DFT results

layered perovskite O4RuSr2 (100) [I4/mmm] (thickness t = 3.8 Å) was studied in HISS+SOC (remark: doubtful), where its theoretical direct gap E_g,dir equals 2.498 eV.